PBEsol gives the (11-20) surface of InGaAlAs3 [P3m1] (4.1 Å film) a theoretical direct gap E$_{g}$,dir of 1.723 eV.